DFT results

r2SCAN meta-GGA gives Zn3TeS2 [Cc, no. 9] a magnetic moment per atom of 0.00 μ_B/atom.